Computed values

| crystal | case | method | remark | result |
|---|---|---|---|---|
| clean Co(0001) surface | I atom (bonded to 3 Co of the surface) of reacted HI (split into I (on Co) and H (on Co)), adsorbate coverage of 1.19 per nm² | r2SCAN ΔSCF on r2SCAN+rVV10 geometries | not checked against measurements; other products may be lower | core-level I 3d5/2 binding-energy shift (relative to I bonded to H in gaseous HI, after adding the adsorbate-free surface's work function) -2.96 eV; initial-state part of the I 3d5/2 shift (relative to I bonded to H in gaseous HI, after adding the adsorbate-free surface's work function) 0.81 eV; final-state (screening) part of the I 3d5/2 shift (relative to I bonded to H in gaseous HI, after adding the adsorbate-free surface's work function) -3.77 eV |
| chlorine-passivated Si0.5Ge0.5(100)-2×1 surface (one Cl on each dimer atom) | I atom (bonded to Ge of the surface) of reacted SiH2I2 (split into ClH2ISi (with Cl from the slab, with no bond to the surface) and I (on Ge)), adsorbate coverage of 0.82 per nm² | PBEsol ΔSCF on r2SCAN+rVV10 geometries | not checked against measurements; one random arrangement of the alloy; other products may be lower | core-level I 3d5/2 binding-energy shift (relative to I bonded to Si in gaseous SiH2I2) -1.74 eV |
| bare Pnma-NiSi(010) (shortest cell edge along b) | I atom (bonded to Si of the surface) of reacted TiI4 (split into I2Ti (on Ni and Si), I (on Si) and I (on Ni)), adsorbate coverage of 0.89 per nm² | RPBE ΔSCF on r2SCAN+rVV10 geometries | not checked against measurements; the thin slab distorts; the surface is metastable, as it has a lower form; other products may be lower | core-level I 3d5/2 binding-energy shift (relative to I bonded to Ti in gaseous titanium tetraiodide, after adding the adsorbate-free surface's work function) -2.26 eV |
| bare Ir(111) | I atom (bonded to Ti, and to Ir of the surface) of intact adsorbed TiI4, coverage 0.98 per nm² | PBEsol ΔSCF on r2SCAN+rVV10 geometries | not checked against measurements; partly dissociated, with a bond stretched by over 18%; at best metastable, as a reacted form is lower | core-level I 3d5/2 binding-energy shift (relative to I bonded to Ti in gaseous titanium tetraiodide, after adding the adsorbate-free surface's work function) -1.02 eV |
| clean W(110) surface | I atom (bonded to 3 W of the surface) of reacted TiI4 (split into I3Ti (on W) and I (on W)), adsorbate coverage of 0.88 per nm² | PBEsol ΔSCF on r2SCAN+rVV10 geometries | not checked against measurements; other products may be lower | core-level I 3d5/2 binding-energy shift (relative to I bonded to Ti in gaseous titanium tetraiodide, after adding the adsorbate-free surface's work function) -0.80 eV |